First-principles data

Crystal & Space group & System & Theory & Remark & Result \\
\hline
Ta2Si & I4/mcm & In substituting for Si, 1 in 8 & HISS & - & density of states N(E) averaged over approximately E_F ± 0.4 eV 0.418 states/eV per atom \\
tetragonal WPd2Ag & #123 & neutral Pd monovacancy, 32 atoms per supercell & HSE06 & - & density of states N(E) averaged over approximately E_F ± 0.4 eV 0.422 states/eV per atom \\
triclinic TiNb4TaC6 & #1 & neutral C monovacancy (next to 5 Nb and 1 Ti), 36 atoms per supercell & PBEsol & doubtful: it relaxed to a cell whose proportions differ from the given one's by over 8% & density of states N(E) averaged over approximately E_F ± 0.4 eV 0.336 states/eV per atom \\
Ga5Al7 & C2/m & - & r²SCAN & - & density of states N(E) averaged over approximately E_F ± 0.4 eV 0.376 states/eV per atom \\
NiTa2Se6 & - & 2D sheet & MS0 & - & density of states N(E) averaged over approximately E_F ± 0.4 eV 0.178 states/eV per atom \\
hP12-WB2 & P63/mmc & Au substituting for W, 25% Au & rMS-RPBEl & - & density of states N(E) averaged over approximately E_F ± 0.4 eV 0.266 states/eV per atom \\
tetragonal FePt2Ni & #123 & Ru substitutional on Pt, on 1 of 16 sublattice sites & vdW-DF2 & - & density of states N(E) averaged over approximately E_F ± 0.4 eV 1.092 states/eV per atom; spin polarisation near the Fermi level -33.76 %; maximum spin magnetic moment on a single atom 2.941 μB \\
tetragonal La2Zn7Ga & #115 & neutral Zn monovacancy (site 2 of 5), 30 atoms per supercell & r²SCAN & - & density of states N(E) averaged over approximately E_F ± 0.4 eV 0.552 states/eV per atom \\